AlEt3 adsorbed on bare β-Si3N4(0001), coverage 0.67 per nm², intact
functional: r2SCAN+rVV10
remark: the surface is metastable, as it has a lower form; at best metastable, as a reacted form is lower in r2SCAN+rVV10
shortest C(adsorbate)-Si(surface) bond length: 1.90 angstrom
shortest Al(adsorbate)-N(surface) bond length: 1.86 angstrom
largest change in Al-C bond length on adsorption: 0.324 angstrom
largest change in C-H bond length on adsorption: 0.069 angstrom
largest change in C-C bond length on adsorption: -0.022 angstrom

cyclo[CH₂CH₂CH₂CH₂CH₂CH] adsorbed on a Si/Ti-terminated C54-TiSi₂(131) slab (axes a < b < c)
functional: rev-vdW-DF2
shortest adsorbate-to-substrate C–Si bond distance: 1.97 angstrom
shortest adsorbate-to-substrate C–Ti bond distance: 2.53 angstrom
shortest adsorbate-to-substrate H–Ti bond distance: 2.13 angstrom
longest C–C bond in the adsorbed species: 1.54 angstrom